First-principles data

PET-OMat-S (machine-learned potential) gives Ge7C (space group P3m1) a lowest optical phonon frequency at Γ (imaginary shown as negative) of 50.20 cm^-1.

PBE+D3(BJ) gives MoSeTe (space group P-6m2) (-0.75% biaxial strain in the (0001) plane) a lowest optical phonon frequency at Γ (imaginary shown as negative) of 32.08 cm^-1.

GFN1-xTB (tight binding) predicts that MoRu11 (space group R32) has a lowest optical phonon frequency at Γ (imaginary shown as negative) of 100.6 cm^-1.

rev-vdW-DF2 predicts that MoZrSe4 (space group P-6m2) (+1% biaxial strain in the (0001) plane) has a lowest optical phonon frequency at Γ (imaginary shown as negative) of 20.14 cm^-1.